Calculated properties

1. Cu3Au-type TiPt3, +1% uniaxial strain along [111]: EAM (force field) ΔE vs. the undeformed cell 0.790 meV/atom, uniaxial stress σ (positive in tension) 1.596 GPa
2. CuAu-ordered GaAlAs2, -2.25% biaxial strain in the (100) plane, other dimensions held: r2SCAN ΔE vs. the undeformed cell 14.36 meV/atom, average in-plane stress (tensile positive) -4.600 GPa
3. ZnAlBO4 in No. 82, +1.6% biaxial strain in the (001) plane: r2SCAN ΔE vs. the undeformed cell 3.215 meV/atom, average in-plane stress (tensile positive) 3.209 GPa
4. zincblende SiGe, +0.75% uniaxial strain along [110]: GFN1-xTB (tight binding) ΔE vs. the undeformed cell 0.387 meV/atom, uniaxial stress σ (positive in tension) 0.773 GPa
5. HfSn3SSe7 in P3m1, +2.4% biaxial strain in the (0001) plane, other dimensions held: r²SCAN+D3(BJ) ΔE vs. the undeformed cell 12.84 meV/atom, average in-plane stress (tensile positive) 3.162 GPa
6. K2NaH2F in No. 8, -2.4% biaxial strain in the (001) plane: PET-MAD-S 1.6 (machine-learned potential) ΔE vs. the undeformed cell 3.551 meV/atom, average in-plane stress (tensile positive) -1.295 GPa
7. magnesite (MgCO3) in R-3c, -4.5% uniaxial strain along [1-100], other dimensions held: PBEsol ΔE vs. the undeformed cell 17.62 meV/atom, uniaxial stress σ (positive in tension) -13.56 GPa
8. C54-TiSi2, +2.4% uniaxial strain along [001]: r2SCAN (remark: doubtful) ΔE vs. the undeformed cell 9.272 meV/atom
9. Sr3Al2As3P in C2, +1.2% uniaxial strain along [100]: r2SCAN ΔE vs. the undeformed cell 0.947 meV/atom, uniaxial stress σ (positive in tension) 0.949 GPa
10. MgZn5S2Se4 in No. 8, -1.5% uniaxial strain along [001]: PBEsol ΔE vs. the undeformed cell 1.533 meV/atom, uniaxial stress σ (positive in tension) -1.490 GPa
11. Mg5S3SeTe in No. 44, +6.75% shear strain between [100] and [010]: MS0 ΔE vs. the undeformed cell 4.763 meV/atom, shearing stress 0.896 GPa
12. Mg3Cd3Se2Te4 in P3m1, +1% biaxial strain in the (0001) plane: LDA ΔE vs. the undeformed cell 1.414 meV/atom, average in-plane stress (tensile positive) 0.707 GPa